Computed values

| compound | space group | case | functional | remark | principal component of A(¹⁷O) with the smallest absolute value [MHz] | ¹⁷O HFC principal value Aii (second largest in magnitude) [MHz] | principal component of A(¹⁷O) with the largest absolute value [MHz] | core spin-polarisation contribution to A_iso(¹⁷O) [MHz] |
|---|---|---|---|---|---|---|---|---|
| θ-Al2O3 | C2/m | vacancy of O next to a vacancy of O, charge +1, spin 1/2, on the O site with 3 Al at a mean 1.83 Å and the O site with 3 Al at a mean 1.79 Å, about C1 symmetry, nucleus: O with 3 Al at 1.76 to 1.84 Å, 3.47 Å from the atom with the most spin | hybrid DFT (HSE06) | this charge is never the stable one | -13.2 | -13.2 | -20.8 | 1.68 |
| baddeleyite (ZrO₂) | - | carbon–carbon defect pair (C_O–C_O), charge -1, spin 1/2, on the O site with 4 Zr at a mean 2.21 Å and the O site with 3 Zr at a mean 2.09 Å, about C1 symmetry, nucleus: O with 3 Zr at 2.06 to 2.13 Å, 4.9 Å from the atom with the most spin | hybrid DFT (HSE06) | this charge is never the stable one | -5.42 | -5.50 | -7.83 | 0.40 |
| HfZrO4 | Pc | N on O's site next to Y on Zr's site, polar orthorhombic phase, Hf and Zr in alternate (001) planes, charge +3, spin 1/2, on the O site with 1 Hf and 2 Zr at a mean 2.11 Å, about C1 symmetry, nucleus: O with 1 N at 1.33 Å, 2 Hf at 2.24 to 2.25 Å and 1 Zr at 2.69 Å, 1.33 Å from the atom with the most spin | hybrid DFT (HSE06) | - | 15.0 | 17.2 | -102 | 31.2 |
| m-HfO₂ | - | copper–strontium defect pair (Cuᵢ–Sr_Hf), charge 0, spin 1/2, about C1 symmetry, nucleus: O with 1 Cu at 1.92 Å and 3 Hf at 2.13 to 2.20 Å, 1.92 Å from the atom with the most spin | hybrid DFT (HSE06) | - | -17.1 | -17.2 | -68.1 | 13.6 |